r2SCAN+rVV10 run on Mg-for-Al substitution at the (10-10) 180° domain wall of wurtzite-structure AlN, zigzag IDB* wall, defect charge q = -1, A_wall = 185 Å² per defect, flat-wall switching path (remark: not checked against measurements) finished: domain-wall propagation barrier in the absence of the defect, at equal wall area = 6.034 eV
LDA on r2SCAN+rVV10 geometries run on Si-for-Ga substitution at the (21-30) 180° domain wall of wurtzite-structure GaN, IDB* model, kink interval 2½ cells, step mechanism: kink motion, charge: +1, wall area per defect: 87 Å² (remark: not checked against measurements) finished: domain-wall propagation barrier in the absence of the defect, at equal wall area = 1.146 eV
r2SCAN+rVV10 run on Mo in place of Nb at the 180° domain wall on (11-20) in R3c LiNbO3, the Y wall, charge +1, defect at (0, 0, 0) of the non-polar parent's rhombohedral cell, one defect per 82 Å² of wall (remark: not checked against measurements) finished: domain-wall propagation barrier in the absence of the defect, at equal wall area = 0.212 eV
PBEsol on r2SCAN+rVV10 geometries run on Al in place of Hf paired with a vacancy of O at the 180° domain wall on (010) in polar orthorhombic (Pca21) HfO2, with the tetragonal pattern kept and the polar layers in register, charge +1, defect at (0, 0, 0) and (-0.25, -0.25, 0.25) of the non-polar parent's cell, 3-fold O site, one defect per 53 Å² of wall, wall moving with oxygen staying in its cation tetrahedron (remark: not checked against measurements) finished: domain-wall propagation barrier in the absence of the defect, at equal wall area = 0.234 eV
HSE06 on r2SCAN+rVV10 geometries run on Y_Hf + V_O complex at the (010)-plane 180° domain wall in Pca2₁ orthorhombic HfO2, wall without tetragonal-mode reversal or polar-layer shift, moving with O kept inside its metal tetrahedron, one q = +1 complex per 53 Å² of wall, located at (0, 0, 0) and (0.25, -0.25, -0.25) in the non-polar parent cell, 3-fold O site (remark: not checked against measurements) finished: domain-wall propagation barrier in the absence of the defect, at equal wall area = 0.254 eV
HSE06 on r2SCAN+rVV10 geometries run on missing O atom at the (010) 180° domain wall of ferroelectric orthorhombic Hf0.5Zr0.5O2 (space group Pca2₁), wall propagation by O passage through the cation plane, tetragonal mode flipped with zero polar-layer shift (local Pbca stacking), (001)-layered cations, defect charge +2, 4-fold O site at (0.25, 0.25, 0.25) of the nonpolar prototype cell, areal defect density 1/(53 Å²) (remark: not checked against measurements) finished: domain-wall propagation barrier in the absence of the defect, at equal wall area = 0.849 eV
LDA on r2SCAN+rVV10 geometries run on a vacancy of O at the 180° domain wall on (100) in polar orthorhombic (Pca21) ZrO2, with the tetragonal pattern kept and the polar layers in register, charge +2, defect at (0.25, 0.75, 0.25) of the non-polar parent's cell, 3-fold O site, one defect per 51 Å² of wall, wall moving with oxygen staying in its cation tetrahedron (remark: not checked against measurements; depends on the cell's width) finished: domain-wall propagation barrier in the absence of the defect, at equal wall area = 0.186 eV
PBEsol on r2SCAN+rVV10 geometries run on Y_Hf + V_O complex at the (100)-plane 180° domain wall in Pca2₁ orthorhombic Hf0.5Zr0.5O2, with the tetragonal pattern reversed and the polar layers in register, cations ordered in planes that alternate along c, charge +1, defect at (0, 0, 0) and (0.25, -0.25, 0.25) of the non-polar parent's cell, 3-fold O site, one defect per 51 Å² of wall, wall moving with oxygen crossing the cation plane (remark: not checked against measurements) finished: domain-wall propagation barrier in the absence of the defect, at equal wall area = 0.116 eV
LDA on r2SCAN+rVV10 geometries run on Gd in place of Hf at the 180° domain wall on (110) in polar orthorhombic (Pca21) Hf0.5Zr0.5O2, with the tetragonal pattern reversed and the polar layers in register, cations ordered in planes that alternate along c, charge -1, defect at (0.5, 0.5, 0) of the non-polar parent's cell, one defect per 74 Å² of wall, wall moving with oxygen crossing the cation plane (remark: not checked against measurements; depends on the cell's width) finished: domain-wall propagation barrier in the absence of the defect, at equal wall area = 0.257 eV
PBEsol on r2SCAN+rVV10 geometries run on a proton bound to O at the 180° domain wall on (010) in polar orthorhombic (Pca21) ZrO2, with the tetragonal pattern reversed and the polar layers in register, which is locally Pbca, charge +1, defect at (0.25, 0.25, 0.25) of the non-polar parent's cell, 4-fold O site, one defect per 54 Å² of wall, wall moving with oxygen crossing the cation plane (remark: not checked against measurements) finished: domain-wall propagation barrier in the absence of the defect, at equal wall area = 0.650 eV
PBEsol on r2SCAN+rVV10 geometries run on La replacing a host Hf atom at the head-to-tail 90° domain wall lying in the (011) plane of orthorhombic Hf0.5Zr0.5O2 (Pca2_1, No. 29), a twin that exchanges b and c, by the operation (a,c,b), cations ordered in planes that alternate along a, charge -1, defect at (0, 0, 0) of the non-polar parent's cell, one defect per 75 Å² of wall, wall moving with oxygen staying in its cation tetrahedron (remark: not checked against measurements) finished: domain-wall propagation barrier in the absence of the defect, at equal wall area = 0.068 eV
r2SCAN on r2SCAN+rVV10 geometries run on proton bound to O at the 180° domain wall on (100) in tetragonal BaTiO3, film lattice parameters a and b pinned to SrTiO3, defect charge +1, on site (0.5, 0.5, 0) of the non-polar prototype cell, one defect in every 65 Å² of wall plane, wall held planar throughout its motion (remark: not checked against measurements) finished: domain-wall propagation barrier in the absence of the defect, at equal wall area = 0.312 eV
HSE06 on r2SCAN+rVV10 geometries run on aluminum substituted on the zirconium site at the 180° domain wall on (010) in ferroelectric Pca2_1 ZrO2, defect at (0, 0, 0) of the nonpolar prototype cell, charge state -1, one per 54 Å² of a wall that preserves the tetragonal pattern and polar-layer registry and moves with each O staying in its cation tetrahedron (remark: not checked against measurements) finished: domain-wall propagation barrier in the absence of the defect, at equal wall area = 0.041 eV
r2SCAN on r2SCAN+rVV10 geometries run on missing O atom at the (100) 180° domain wall of ferroelectric orthorhombic HfO2 (space group Pca2₁), wall without tetragonal-mode reversal or polar-layer shift, moving with O kept inside its metal tetrahedron, one q = +2 defect per 51 Å² of wall, located at (0.25, 0.25, 0.25) in the non-polar parent cell, 4-fold O site (remark: not checked against measurements; depends on the cell's width) finished: domain-wall propagation barrier in the absence of the defect, at equal wall area = 0.321 eV
r2SCAN+rVV10 run on F in place of O at the 180° domain wall on (010) in polar orthorhombic (Pca21) Hf0.5Zr0.5O2, with the tetragonal pattern reversed and the polar layers in register, which is locally Pbca, cations ordered in planes that alternate along c, charge +1, defect at (0.25, 0.75, 0.25) of the non-polar parent's cell, 3-fold O site, one defect per 53 Å² of wall, wall moving with oxygen crossing the cation plane (remark: not checked against measurements) finished: domain-wall propagation barrier in the absence of the defect, at equal wall area = 0.743 eV
PBEsol on r2SCAN+rVV10 geometries run on erbium substituted on the hafnium site at the 180° domain wall on (010) in ferroelectric Pca2_1 Hf0.5Zr0.5O2, Pbca-like DW, reversed tetragonal mode, in-register polar layers, c-layered cations, q = -1, defect at nonpolar parent position (0, 0, 0), ADW = 53 Å² per defect, DW motion via the through-cation-plane O path (remark: not checked against measurements) finished: domain-wall propagation barrier in the absence of the defect, at equal wall area = 0.729 eV
PBEsol on r2SCAN+rVV10 geometries run on nitrogen substituted on the oxygen site at the 180° domain wall on (100) in ferroelectric Pca2_1 HfO2, with the tetragonal pattern reversed and the polar layers in register, charge -1, defect at (0.25, 0.25, 0.25) of the non-polar parent's cell, 4-fold O site, one defect per 51 Å² of wall, wall moving with oxygen crossing the cation plane (remark: not checked against measurements) finished: domain-wall propagation barrier in the absence of the defect, at equal wall area = 0.103 eV
LDA on r2SCAN+rVV10 geometries run on Al_Hf + V_O complex at the (010)-plane 180° domain wall in Pca2₁ orthorhombic Hf0.5Zr0.5O2, wall: locally Pbca with tetragonal pattern reversed and polar layers in register, cation order: alternating planes along c, charge: +1, defect positions: (0, 0, 0) and (0.25, -0.25, -0.25) in nonpolar parent cell, site: O (CN 3), wall area per complex: 53 Å², wall motion: O crosses cation plane (remark: not checked against measurements) finished: domain-wall propagation barrier in the absence of the defect, at equal wall area = 0.766 eV
LDA on r2SCAN+rVV10 geometries run on Si in place of Hf at the 180° domain wall on (100) in polar orthorhombic (Pca21) HfO2, with the tetragonal pattern kept and the polar layers in register, charge 0, defect at (0.5, 0, 0.5) of the non-polar parent's cell, one defect per 51 Å² of wall, wall moving with oxygen staying in its cation tetrahedron (remark: not checked against measurements; depends on the cell's width) finished: domain-wall propagation barrier in the absence of the defect, at equal wall area = 0.316 eV
LDA on r2SCAN+rVV10 geometries run on Y in place of Al paired with O in place of N at the 180° domain wall on (10-10) in wurtzite AlN, the zigzag inversion boundary IDB*, charge +1, defect at (0.333, 0.667, 0) and (0.333, 0.667, -0.5) of the non-polar parent's cell, one defect per 93 Å² of wall, wall moving held flat (remark: not checked against measurements) finished: domain-wall propagation barrier in the absence of the defect, at equal wall area = 2.976 eV
HSE06 on r2SCAN+rVV10 geometries run on silicon substituted on the zirconium site at the 180° domain wall on (100) in ferroelectric Pca2_1 ZrO2, with the tetragonal pattern reversed and the polar layers in register, charge 0, defect at (0, 0, 0) of the non-polar parent's cell, one defect per 51 Å² of wall, wall moving with oxygen crossing the cation plane (remark: not checked against measurements) finished: domain-wall propagation barrier in the absence of the defect, at equal wall area = 0.079 eV
PBEsol on r2SCAN+rVV10 geometries run on hydrogen ion (H⁺, O–H bonded) at a wurtzite ZnO 180° DW (wall plane (10-10)), zigzag IDB* wall, defect charge q = +1, A_wall = 101 Å² per defect, flat-wall switching path (remark: not checked against measurements) finished: domain-wall propagation barrier in the absence of the defect, at equal wall area = 1.460 eV
PBEsol on r2SCAN+rVV10 geometries run on bismuth substituted on the hafnium site at the 180° domain wall on (010) in ferroelectric Pca2_1 Hf0.5Zr0.5O2, Pbca-like DW, reversed tetragonal mode, in-register polar layers, c-layered cations, q = -1, defect at nonpolar parent position (0, 0, 0), ADW = 53 Å² per defect, DW motion via the through-cation-plane O path (remark: not checked against measurements) finished: domain-wall propagation barrier in the absence of the defect, at equal wall area = 0.729 eV
LDA on r2SCAN+rVV10 geometries run on nitrogen substituted on the oxygen site at the 180° domain wall on (100) in ferroelectric Pca2_1 ZrO2, wall without tetragonal-mode reversal or polar-layer shift, moving with O kept inside its metal tetrahedron, one q = -1 defect per 51 Å² of wall, located at (0.25, 0.75, 0.25) in the non-polar parent cell, 3-fold O site (remark: not checked against measurements; depends on the cell's width) finished: domain-wall propagation barrier in the absence of the defect, at equal wall area = 0.186 eV